DFT results

Compound & Case & Functional & Remark & BE(C 1s) relative to E_vac of the surface prior to adsorption (single-line experimental calibration) [eV] \\
\hline
α-cristobalite SiO2(101) with 4.9 single silanols per nm² & C atom (in C3H7ClSi; bonded to 3 H and C) of the adsorbed product of the step O-Si(nPr)Cl2* + H → O-Si(nPr)Cl* + HCl (earlier: Si(nPr)Cl3 binds at O-H and loses Cl as HCl), coverage 0.61 per nm² & PBEsol ΔSCF on r²SCAN+rVV10 geometries & its lab check passed, but had no case like this; the product may have lower forms & 290.12 \\